Computed values

gaseous S(O)H (name: hydridooxosulfur) was studied in ωB97M-V//ωB97X-D3(BJ) (remark: not checked against measurements), where its ionisation energy (vertical) equals 10.11 eV, its adiabatic IE equals 9.98 eV, its EA (vertical) equals 1.08 eV and its anion VDE equals 1.32 eV. Within PBE0-D3(BJ)//ωB97X-D3(BJ), gaseous InH2(SMe) (name: dihydrido(methanethiolato)indium) (remark: not checked against measurements) is found to have an ionisation energy (vertical) of 8.88 eV, an adiabatic IE of 8.38 eV, an EA (vertical) of 0.20 eV, an EA_ad of 0.75 eV and an anion VDE of 1.50 eV.